DFT results

compound  symmetry  case  method  remark  result  experimental value
VCoSn  P-62c, No. 190  -  DFT-PBE  -  magnetization M 0.0 μB/atom  -
AlB2-type TiB2  P6/mmm  -  DFT-r2SCAN  -  lowest zone-center optical phonon frequency (negative if imaginary) 518.9 cm⁻¹  -
PbGe2  P-6m2, No. 187  -  PET-MAD-S 1.6 (machine-learned potential)  -  cell volume per atom 29 Å³ per atom  -
ZrSiGe2  P-4m2, No. 115  -  SevenNet-l3i5 (machine-learned potential)  doubtful: it relaxed to a cell whose proportions differ from the given one's by over 8%  cell volume per atom 24 Å³ per atom  -
DyCr2BP  Cmcm, No. 63  -  DFT-PBE  -  cell volume per atom 14 Å³ per atom  -
TiNbC2  R-3m, No. 166  -  DFT-PBEsol  without LO-TO splitting  maximum zone-center phonon frequency (no LO-TO splitting) 712 cm⁻¹  -
HfNbAlC  P63mc, No. 186  -  DFT-r2SCAN  -  electronic density of states near the Fermi level (within about 0.4 eV) 0.301 states/eV per atom  -
ZrN  P63/mmc, No. 194  [1-100] axis strained by -3%, remaining dimensions unchanged  SevenNet-l3i5 (machine-learned potential)  without LO-TO splitting  maximum zone-center phonon frequency (no LO-TO splitting) 767 cm⁻¹  -
TaNbMo2S8  Pm  -2.4% uniaxial strain along [010]  rev-vdW-DF2  -  electronic density of states near the Fermi level (within about 0.4 eV) 0.508 states/eV per atom  -
Nd2Co3Al5  Ibam, No. 72  -  DFT-PBE  -  cell volume per atom 17 Å³ per atom  -
NbP  I41md, No. 109  -  LAK  -  cell volume per atom 16 Å³ per atom  -
HfNb2CrC4  R3m, No. 160  -  DFT-r2SCAN  -  theoretical density 8.756 g/cm3; average distance from each atom to its closest neighbor 2.205 Å; length of lattice vector a 3.174 Å; unit-cell parameter c 30.29 Å; ⟨d_NN⟩ (Cr site, 6-fold coordination) 2.157 Å  -
Li2HfF6  P-31m, No. 162  -  DFT-r2SCAN  doubtful  m_e* 3.85 m_0  -
WMoS3Se  P3m1, No. 156  [0001] axis strained by -3.6%, remaining dimensions unchanged  PBE+D3(BJ)  -  calculated minimum direct band gap 1.332 eV  -
Ge8SSe4Te3  Pm, No. 6  +1.5% [010] uniaxial strain  rev-vdW-DF2  -  hole effective mass (harmonic mean over directions) 0.336 m_0; ΔE vs. the undeformed cell 0.750 meV/atom; uniaxial tensile stress (negative in compression) 0.689 GPa  -
beta-Nb2N  -  -  r2SCAN+D3(BJ)-ATM  -  electronic density of states near the Fermi level (within about 0.2 eV) 0.365 states/eV per atom  -
InGaAl2N4  P3m1, No. 156  +1% [0001] uniaxial strain  GW (G0W0@PBE)  -  calculated minimum direct band gap 2.023 eV  -
GeS2  -  sheet, +3% uniaxial strain in its plane, at right angles to a shortest lattice vector, other dimensions held  DFT-PBEsol  -  average distance from each atom to its closest neighbor 2.250 Å; thickness d from the bottommost to the topmost atom 2.823 Å; shortest S nearest-neighbour distance 2.242 Å; longest S bond length in the first coordination shell 2.265 Å  -
NbAg3  Pm-3m, No. 221  -  DFT-r2SCAN  -  electronic density of states near the Fermi level (within about 0.2 eV) 2.085 states/eV per atom; average v_F 1.837 10⁵ m/s  -
wurtzite BP  -  under biaxial strain of +1% in the (0001) plane  GW (G0W0@PBE)  -  calculated E_gap 1.8 eV  unstrained BP (adamantine, F-43m): band gap 2.0 eV (300 K)
ordered Hf0.5Zr0.5O2  P-4m2, No. 115  under biaxial strain of +1% in the (001) plane  DFT-PBE  -  lowest zone-center optical phonon frequency (negative if imaginary) 33.99 cm⁻¹  -
Cu5Co3  P-6m2, No. 187  -  DFT-r2SCAN  -  formation energy from the elements 0.4 eV per atom  -
NbSe2  -  nanosheet, biaxial in-plane strain ε = -0.75%  DFT (LDA)  without LO-TO splitting  maximum zone-center phonon frequency (no LO-TO splitting) 303 cm⁻¹  -
SrTeO3  P21/m  on the lattice of BaTeO3  r2SCANh  -  calculated E_gap 3.5 eV  -